| crystal | case | functional | remark | thermochemical threshold E<sub>th</sub>(0 K) [eV] |
|---|---|---|---|---|
| the gas-phase dissociative electron attachment e⁻ + PF2Cl → PFCl⁻ + F | - | PBE0-D3(BJ)//ωB97X-D3(BJ) | not checked against measurements | 4.04 |
| the gas-phase dissociative electron attachment e⁻ + PH2(vinyl) → PH(vinyl) + H⁻ | - | r²SCAN-D4//ωB97X-D3(BJ) | not checked against measurements | 2.34 |
| gas-phase dissociative ionization e⁻ + ZrCl3(OMe) → ZrCl3⁺ + OCH3 + 2 e⁻ | - | B2GP-PLYP-D3(BJ)//ωB97X-D3(BJ) | not checked against measurements | 12.94 |
| gas-phase dissociative ionization e⁻ + AlMe3(NCMe) → AlMe3⁺ + MeCN + 2 e⁻ | NCMe: acetonitrile | CCSD(T)//ωB97X-D3(BJ) | not checked against measurements | 9.71 |
| gas-phase EI fragmentation SbOF<sub>2</sub> + e⁻ → [SbF<sub>2</sub>]⁺ + O + 2e⁻ | - | CCSD(T)//ωB97X-D3(BJ) | not checked against measurements | 11.76 |
| dissociation of an isolated LaCl<sub>3</sub>(PH<sub>3</sub>) molecule into LaCl<sub>2</sub>(PH<sub>3</sub>) and Cl⁻ upon capture of a free electron | - | ωB97M-V//ωB97X-D3(BJ) | not checked against measurements | 1.94 |
| gas-phase dissociative ionization e⁻ + TeH(OSiMe3) → Te(OSiMe3) + H⁺ + 2 e⁻ | - | ωB97M-V//ωB97X-D3(BJ) | not checked against measurements | 16.01 |
| the gas-phase dissociative electron attachment e⁻ + SiH2Cl2 → SiH2Cl + Cl⁻ | - | r²SCAN-D4//ωB97X-D3(BJ) | not checked against measurements | 1.04 |
| gas-phase dissociative ionization e⁻ + TiEtCl3 → TiCl3⁺ + C2H5 + 2 e⁻ | - | PBE0-D3(BJ)//ωB97X-D3(BJ) | not checked against measurements | 11.01 |
| the gas-phase dissociative electron attachment e⁻ + SiCl(OMe) → Si(OMe)⁻ + Cl | - | r²SCAN-D4//ωB97X-D3(BJ) | not checked against measurements | 3.99 |
| gas-phase dissociative ionization e⁻ + Ga(vinyl)2 → Ga(vinyl) + C2H3⁺ + 2 e⁻ | - | CCSD(T)//ωB97X-D3(BJ) | not checked against measurements | 10.35 |
| gas-phase negative ion formation via e⁻ + PCl<sub>2</sub> → PCl⁻ + Cl | - | r²SCAN-D4//ωB97X-D3(BJ) | not checked against measurements | 2.32 |
| the gas-phase dissociative ionization e⁻ + AlCl2(NC4H8) → AlCl2 + NC4H8⁺ (rearranged) + 2 e⁻ | ligand: pyrrolidino | r²SCAN-D4//ωB97X-D3(BJ) | not checked against measurements | 9.03 |
| gas-phase dissociative electron attachment e⁻ + GaHMe → GaH⁻ + CH3 | - | ωB97M-V//ωB97X-D3(BJ) | not checked against measurements | 1.38 |
| P(SiH<sub>3</sub>)⁻ formation through loss of neutral SiH<sub>3</sub> in DEA to gaseous P(SiH<sub>3</sub>)<sub>2</sub> | - | ωB97M-V//ωB97X-D3(BJ) | not checked against measurements | 1.30 |
| gas-phase ion-pair formation e⁻ + Sn(hmds) → Sn⁺ + hmds⁻ + e⁻ | hmds: bis(trimethylsilyl)amido | ωB97M-V//ωB97X-D3(BJ) | not checked against measurements | 7.65 |
| gas-phase electron-impact dissociative ionization Ir(CO)<sub>2</sub>(NO) + e⁻ → NO⁺ + Ir(CO)<sub>2</sub> + 2e⁻ | - | PBE0-D3(BJ)//ωB97X-D3(BJ) | not checked against measurements | 11.75 |
| electron-induced loss of a singly charged bromine cation from gas-phase OsBr<sub>4</sub> leaving neutral OsBr<sub>3</sub> and 2 free electrons | - | CCSD(T)//ωB97X-D3(BJ) | not checked against measurements; a ground state's spin is unsure | 14.16 |
| the gas-phase dissociative electron attachment e⁻ + MoCp(allyl) → MoCp + allyl⁻ | - | B2GP-PLYP-D3(BJ)//ωB97X-D3(BJ) | not checked against measurements; a ground state's spin is unsure | 3.45 |
| electron-induced loss of a singly charged chlorine cation from gas-phase RhFCl leaving neutral RhF and 2 free electrons | - | ωB97M-V//ωB97X-D3(BJ) | not checked against measurements | 16.41 |
| gas-phase dissociative electron attachment e⁻ + c-C4F7 → C4F6 (SMILES FC1(F)[C]C(F)(F)C1(F)F) + F⁻ | parent molecule: heptafluorocyclobutyl radical | ωB97M-V//ωB97X-D3(BJ) | not checked against measurements | 1.99 |
| the gas-phase dissociative electron attachment e⁻ + MoOCl(NMe2) → MoOCl + NMe2⁻ | - | PBE0-D3(BJ)//ωB97X-D3(BJ) | not checked against measurements; a ground state's spin is unsure | 2.87 |
| dissociation of an isolated SiOI<sub>2</sub> molecule into SiOI and I⁻ upon capture of a free electron | - | CCSD(T)//ωB97X-D3(BJ) | not checked against measurements | -0.30 |
| electron-induced loss of a singly charged hydrogen cation from gas-phase CuH<sub>2</sub> leaving neutral CuH and 2 free electrons | - | r²SCAN-D4//ωB97X-D3(BJ) | not checked against measurements | 15.21 |